DFT results

Calculations on In6P4AsSb (P3m1) (-2% (0001) biaxial strain) with GFN1-xTB (tight binding) yield a volume of 27 Å³ per atom.

Calculations on ordered Mg0.5Zn0.5HfPt2 (R-3m) (uniaxially strained by -1.2% along [0001]) with r2SCAN yield a volume of 17 Å³ per atom.

With PET-OMAD-S (machine-learned potential), we obtain for NbVO5 (Cc) a volume of 11 Å³ per atom.

Calculations on ordered VS0.8Se1.2 (P3m1) with r²SCAN+D3(BJ) yield a volume of 19 Å³ per atom.